Simulation summary

the study of doping limits (r2SCAN, against HSE06's band edges) run on CaLaAlO₄ [I4mm] finished: p-type doping limit above the valence-band top = 1.25 eV, n-type doping limit below the conduction-band bottom = 0.05 eV
the study of doping limits (r2SCAN, against HSE06's band edges) run on In4AlAs3Se3 [Pmm2] finished: p-type doping limit above the valence-band top = 0.37 eV, n-type doping limit below the conduction-band bottom = -0.32 eV, lower doping limit = -0.32 eV